DFT results

Crystal, Symmetry, Case, Functional, Remark, Volume [A^3/atom]
ZrNbCSn, #164, -, r2SCAN+D3(BJ)-ATM, -, 16.8
SnPtS3Se, #12, -, PET-OMAD-S (machine-learned potential), -, 22.5
ZrAl3-type Pd3In, #139, +2% strain applied along the [001] axis, PET-OMat-S (machine-learned potential), -, 16.5
In3GaTeS3, #6, "(001) biaxial strain, ε = +1.5%", r2SCAN+D3(BJ), -, 25.6
VCu3, #221, -, OFR2, -, 12.4
CsScSe2, C2/c, -, r2SCAN, -, 39.3
KCdClBr2, #11, -, MACE-MPA-0 (machine-learned potential), doubtful: it relaxed to a cell whose proportions differ from the given one's by over 8%, 34.0
VAu5, #10, "(001) biaxial strain, ε = +0.75%", SevenNet-l3i5 (machine-learned potential), -, 17.6
LaBrI2, #63, "(010) biaxial strain, ε = +1.5%", optB88-vdW, -, 38.5
VP4, #15, "(100) biaxial strain, ε = -1.6%", PBEsol, -, 14.9
TiPt2Se6, #164, at a pressure of 2 GPa, r2SCAN+D3(BJ), -, 20.5
Cs4AuBr3, #65, -, PBEsol, -, 46.2
NaSe, #194, -, PET-OMAD-S (machine-learned potential), -, 24.7
ordered CdS0.6Te0.4, #119, -1.5% strain applied along the [001] axis, Stillinger-Weber (force field), -, 28.1
Zr2PdBi3, #115, -, r2SCAN, -, 24.3
Y2ScInN4, #123, "(001) biaxial strain, ε = +3%", vdW-DF3-opt1, -, 13.9